Simulation summary

1. AgP₂ (silver diphosphide) (P2₁/c), (100) surface plane, 11.3 Å film: PBEsol calculated band gap 0.99 eV
2. GeZrO₄ (Cmmm), (100) surface plane, 13.1 Å film: r2SCAN specific surface energy 1.02 J m⁻²